Calculated properties

Compound  Symmetry  Theory  Selenium electric field gradient (Vzz) [×10²¹ V/m²]  EFG asymmetry (Se)
AgNiSe2  R-3m  r2SCAN meta-GGA  2.05  0.00